| Formula | Symmetry | Case | Theory | E_vac − E_CBM [eV] |
|---|---|---|---|---|
| SnPo(110) surface | F-43m | 12.7 Å slab | LDA | 4.62 |
| Hf3SnS8 | P2/m | nanosheet, thickness 1 layer | HLE16 | 6.90 |
| In3Al2P5(100) surface | C2 | 4.5 Å slab | r²SCAN | 4.57 |
| YCuSi | P63/mmc | (11-20) surface, 4.1 Å film | LDA | 3.94 |